Simulation summary

Q: What does hybrid DFT (HSE06) give for the Si–Si complex (Si(Al)–Si(Al)) in sapphire (alumina) (ground-state configuration in each charge state) (remark: not checked against measurements)?
A: The relaxation volume ΔV_rel of the -2 charge state, Fermi energy at the valence band edge is 21.5 Å³, the relaxation volume (charge state -2, electron reservoir at the CBM) is 5.1 Å³, the strain derivative of the defect formation energy, dE_f/dε, for biaxial tension in the (001) plane, q = -2, EF at the VBM is -752 meV/% and the strain derivative of the defect formation energy under uniaxial tension along [100], charge state -2, Fermi level at the VBM is -264 meV/%.

Q: What does DD-r²SCAN give for the N–Nb complex (N(O)–Nb(Sn)) in rutile tin dioxide (ground-state configuration in each charge state) (remark: not checked against measurements)?
A: The defect relaxation volume for q = 0 is 0.5 Å³, the slope of the defect formation energy versus biaxial strain in the (001) plane (tensile positive) for charge state 0 is -23 meV/% and the formation energy change per unit tensile strain under [100] uniaxial stress, defect charge 0 is -5 meV/%.

Q: What does DD-r²SCAN give for an Ir-for-In substitution (Ir(In)) in indium phosphide (ground-state configuration in each charge state)?
A: The relaxation volume ΔV_rel of the +1 charge state, Fermi energy at the valence band edge is -14.9 Å³, the relaxation volume (charge state +1, electron reservoir at the CBM) is -0.8 Å³, the lowest (most negative or least positive) strain derivative of the formation energy among defect orientations, (001) biaxial tension, charge state +1, Fermi level at the valence band maximum is 25 meV/%, the maximum dE_f/dε over defect orientations for biaxial tensile strain in the (001) plane, q = +1, EF at the VBM is 77 meV/%, the dE_f/dε for uniaxial stress ∥ [110] (ε > 0 in tension, q = +1, EF = E_VBM, min. over orientations) is -16 meV/% and the strain coefficient of the formation energy (tension positive) for uniaxial loading along [110] with free lateral relaxation, most positive over orientations, charge +1, Fermi level at EV is 41 meV/%.

Q: What does hybrid DFT (HSE06) give for Mg on Al's site next to a vacancy of Al in rhombohedral LaAlO3 (R-3c) (in its lowest form at each charge) (remark: rough, as the host's stress is far from linear; the pair may not be bound; not checked against measurements)?
A: The relaxation volume ΔV_rel of the -4 charge state, Fermi energy at the valence band edge is 18.3 Å³, the relaxation volume (charge state -4, electron reservoir at the CBM) is 24.1 Å³, the strain derivative of the defect formation energy, dE_f/dε, for biaxial tension in the (001) plane, q = -4, EF at the VBM is -337 meV/%, the dE_f/dε for uniaxial stress ∥ [100] (ε > 0 in tension, q = -4, EF = E_VBM, min. over orientations) is -104 meV/% and the strain coefficient of the formation energy (tension positive) for uniaxial loading along [100] with free lateral relaxation, most positive over orientations, charge -4, Fermi level at EV is -59 meV/%.